Computed values

r2SCAN+U gives monoclinic NaTi2MoO6 (space group Cm, No. 8) a calculated lowest direct bandgap of 2.18 eV.

r2SCAN meta-GGA gives InCrTeO6 (space group P42nm) a mean atomic volume of 11.4 A^3/atom.

r2SCAN meta-GGA predicts that rhombohedral Ra3Ho4O9 (space group R32, No. 155) (remark: 4f levels left out) has a calculated energy band gap of 3.57 eV.

r2SCAN+U gives triclinic Na5Co3O8 (space group P1, No. 1) a maximum on-site magnetic moment of 2.77 Bohr magnetons, a μ_0M_s of 0.14 T and a min(E_non-FM) − E_FM of -25 meV per magnetic atom.

DFT (PBE) gives MnAl3O6 (space group P-1) a density of 3.78 g cm⁻³, a decomposition energy (negative if stable) of 55 meV atom⁻¹ and an atomization energy per atom of 5.88 eV per atom.

r2SCAN meta-GGA predicts that triclinic NaLi3TeO5 (space group P-1, No. 2) has a calculated lowest direct bandgap of 3.69 eV.

r2SCAN+rVV10 predicts that cubic silver(I) iodide (space group F-43m, No. 216) has a shear modulus of elasticity of 4 GPa and an elastic modulus of 12 GPa. As measured, AgI (wurtzite, P63mc) has a shear modulus of 4.39 GPa (298 K, Hill average of measured single-crystal constants, ultrasonic pulse). As measured, AgI (β, P63mc) has a Young's modulus of 12 GPa.

r2SCAN meta-GGA predicts that Zn2Ni3GaO8 (space group R3m) has a density of 6.05 g cm⁻³, an atomization energy per atom of 4.44 eV per atom and an electronic density of states at the Fermi level N(E_F) of 0.086 per eV per atom.

r2SCAN+rVV10 predicts that Y3RhTe4 (space group I-42d) has a density of 6.93 g cm⁻³ and an atomization energy per atom of 5.07 eV per atom.

r2SCAN meta-GGA predicts that rhombohedral LuAl3O6 (space group R3, No. 146) has a calculated energy band gap of 5.90 eV.

r2SCAN meta-GGA gives orthorhombic SrCoRh2Pd2 (space group Cmmm, No. 65) a calculated energy band gap of 0.00 eV.

r2SCAN+rVV10 predicts that rhombohedral TlCdSbTe3 (space group R3m, No. 160) has a shear modulus of elasticity of 11.2 GPa and an elastic modulus of 30.5 GPa.

r2SCAN+rVV10 predicts that trigonal thallium(I) tungstate (space group P-3m1, No. 164) has a mean atomic volume of 19.2 A^3/atom.

r2SCAN meta-GGA predicts that monoclinic SrScF5 (space group C2/c, No. 15) has a calculated energy band gap of 7.24 eV.

HSE06 hybrid DFT predicts that triclinic KMoCl4 (space group P-1, No. 2) has a calculated energy band gap of 3.51 eV.

r2SCAN+U gives tetragonal Cs2CuNiO4 (space group P4_2/m, No. 84) a ΔE_f of -1.00 eV per atom.

spin-polarised G₀W₀@HSE06 (with PBEsol+U's spin-orbit coupling added) gives orthorhombic CdMnOF2 (space group I2_12_12_1, No. 24) (start: HSE06) a G0W0(HSE06) quasiparticle gap including SOC of 3.65 eV and a conduction band edge spin splitting (HSE06+G0W0 with SOC) of 0.00 eV.

r2SCAN, Reuss's bound at 300 K gives Ca3N2 (space group R-3c) a bulk modulus (Reuss bound) at 300 K calculated with r²SCAN of 74 GPa.

HSE06 hybrid DFT predicts that BaTa2O6 (space group P63/mcm) has a calculated lowest direct bandgap of 6.09 eV. Experimentally, BaTa2O6 (tetragonal, P4/mbm) has a band gap of 3.8 eV.

r2SCAN meta-GGA gives orthorhombic YNiPb2 (space group Cmcm, No. 63) a density of 10.16 g cm⁻³, a decomposition energy (negative if stable) of 97 meV atom⁻¹, an atomization energy per atom of 3.90 eV per atom and an electronic density of states at the Fermi level N(E_F) of 0.35 per eV per atom.

r2SCAN+rVV10 predicts that Ag2IrCl6 (space group R-3) has a ΔE_f of -0.70 eV per atom.

r2SCAN meta-GGA predicts that RbNaCdSe2 (space group P3m1) has a magnetic moment of 0.00 Bohr magnetons per atom.

HSE06 hybrid DFT predicts that monoclinic boric oxide (space group Cm, No. 8) has a magnetic moment of 0.00 Bohr magnetons per atom.

HSE06 hybrid DFT predicts that rhombohedral Li7O2N (space group R3m, No. 160) has a calculated energy band gap of 1.38 eV.